Within hybrid DFT (HSE06), Cs1 N3 O10 Ti1 [P21] is found to have a calculated least direct gap of 4.15 eV and a calculated band gap with spin-orbit coupling of 4.15 eV. moissanite-6H (carborundum) was studied in a thermal average over PBEsol's bands (fitted to HSE06's, with spin-orbit coupling), where its holes' conductivity mass on HSE06's bands equals 1.272 mₑ. Within DFT (r2SCAN), Ga1 In2 S4 [Fd-3m] is found to have a density of 4.57 g/cm³, an energy above competing phases of 105 meV/atom, a cohesive energy of 3.45 eV/atom and a states at Fermi level of 0.26 per eV per atom. Ni5 O15 Sr6 [R32] (temperature: 300) was studied in r2SCAN+U (remark: without scattering by spins), where its lattice thermal conductivity in its best direction at 300 K by the Boltzmann equation in r2SCAN+U equals 3.09 W/(m K), its mean lattice thermal conductivity with one isotope of each element at 300 K by the Boltzmann equation in r2SCAN+U equals 2.40 W/(m K), its lattice thermal conductivity along a at 300 K by the Boltzmann equation in r2SCAN+U equals 2.05 W/(m K), its lattice thermal conductivity along b at 300 K by the Boltzmann equation in r2SCAN+U equals 2.05 W/(m K) and its lattice thermal conductivity along c at 300 K by the Boltzmann equation in r2SCAN+U equals 3.09 W/(m K). Within r2SCAN+U, Al2 Fe1 Ga1 Mg2 O8 [Imm2] is found to have a volume of 10 Å³/atom. Be2 C1 Ga1 Ta3 [F-43m] was studied in DFT (r2SCAN), where its magnetic moment equals 0.0 μB/atom. SiBCP [P3m1] (temperature: 300, grain: 20) was studied in Boltzmann equation in r2SCAN, where its mean lattice thermal conductivity at 300 K by the Boltzmann equation in r2SCAN equals 378.74 W/(m K), its lattice thermal conductivity in its worst direction at 300 K by the Boltzmann equation in r2SCAN equals 312.11 W/(m K), its ratio of the best direction's lattice thermal conductivity to the worst's at 300 K by the Boltzmann equation in r2SCAN equals 1.32, its mean width of the phonons, as a share of their frequency, at 300 K by the Boltzmann equation in r2SCAN equals 0.15 %, its share of the lattice thermal conductivity that is tunnelling between modes at 300 K by the Boltzmann equation in r2SCAN equals 0.02 % and its mean lattice thermal conductivity in r2SCAN at 300 K in grains of 20 nm equals 29.8 W/(m K). tungsten(IV) oxide [P63/mmc] was studied in r2SCAN+rVV10, where its density equals 10.54 g/cm³, its energy above competing phases equals 55 meV/atom and its cohesive energy equals 6.79 eV/atom. In experiments on WO2 (P21/c), the density is 10.8 g/cm³ and the cohesive energy is 6.63 eV per atom (atomization enthalpy at 298 K, from measured heats, thermochemical cycle).